Calculated properties

r²SCAN+rVV10 predicts that a free-standing 2D crystal of WNbS4 (Cm) (layer count 1) has a DOS within ~0.2 eV of EF of 0.406 states/eV per atom. r²SCAN predicts that the AlV8Ge2(001) surface (C2/m) (t_film = 11.2 Å) (remark: doubtful) has a DOS within ~0.2 eV of EF of 0.635 states/eV per atom and a max. atomic spin moment ms of 2.373 μB. HSE06 predicts that the (010) surface of TiCo2NiSi2 (P21/m) (3.6 Å film) has a DOS within ~0.2 eV of EF of 0.443 states/eV per atom. HSE06 gives the PtCoFe(110) surface (I4mm) (t_film = 3.8 Å) (remark: doubtful: the cells may be in different spin or electronic states, so their differences needn't come from the stated change) a DOS within ~0.2 eV of EF of 0.332 states/eV per atom, a spin polarization near the Fermi level of -11.47 % and a max. atomic spin moment ms of 3.603 μB. r²SCAN predicts that the Sc3AsSe2(010) surface (C2/m) (t_film = 5.7 Å) has a DOS within ~0.2 eV of EF of 0.394 states/eV per atom. r²SCAN gives the (110) surface of RuNi4Al5 (P4/mmm) (8.3 Å film) a DOS within ~0.2 eV of EF of 0.545 states/eV per atom. HSE06 predicts that the RhIr3(111) surface (Pm-3m) (t_film = 4.4 Å) (remark: doubtful) has a DOS within ~0.2 eV of EF of 0.800 states/eV per atom. r²SCAN gives a (110) surface slab of AuSn (≈15-Å-thick layer) a DOS within ~0.2 eV of EF of 0.427 states/eV per atom.